Calculated properties

Calculations on NiCoAs₂ (P-3m1) (-2.4% uniaxial strain along [11-20]) with PW91 yield an electronic density of states near the Fermi level (within about 0.2 eV) of 0.673 states/eV per atom and an average Fermi velocity of 4.321 10⁵ m/s. Calculations on Au₂Mn (I4/mmm) (at 10 GPa) with LDA yield an electronic density of states near the Fermi level (within about 0.2 eV) of 0.326 states/eV per atom, an average Fermi velocity of 7.622 10⁵ m/s, a spin polarization near E_F of -3.10 % and a maximum local spin moment of 3.695 μ_B. Experimentally, Au2Mn (tetragonal, I4/mmm) at ambient pressure has an ordered moment of 3.04 μB (for Mn, 290 K). Calculations on Co₆TaTi (P4/mmm) (+2% uniaxial strain along [100], other dimensions held) with GGA-PBEsol yield an electronic density of states near the Fermi level (within about 0.2 eV) of 1.175 states/eV per atom, a strain energy of 4.950 meV atom⁻¹ and an axial stress under uniaxial loading (tensile positive) of 7.052 GPa. Calculations on RuIrO4 (Cmmm) (-2.4% biaxial strain in the (010) plane, other dimensions held) with GGA-PBEsol yield an electronic density of states near the Fermi level (within about 0.2 eV) of 0.441 states/eV per atom, a strain energy of 33.23 meV atom⁻¹ and a mean biaxial stress (tension positive) of -22.11 GPa. With GGA-PBE, we obtain for Al₂NiCo (P4/mmm) (at 6 GPa) an electronic density of states near the Fermi level (within about 0.2 eV) of 0.525 states/eV per atom and an average Fermi velocity of 3.946 10⁵ m/s. With GGA-PBE, we obtain for CuY₂O₄ (I4/mmm) (at 4 GPa) (remark: doubtful) an electronic density of states near the Fermi level (within about 0.2 eV) of 0.096 states/eV per atom. Calculations on Mo₂TaB₆ (P6/mmm) with GGA-PBE yield an electronic density of states near the Fermi level (within about 0.2 eV) of 0.483 states/eV per atom. With LDA, we obtain for Heusler InMgNi₂ an electronic density of states near the Fermi level (within about 0.2 eV) of 0.570 states/eV per atom and an average Fermi velocity of 6.020 10⁵ m/s.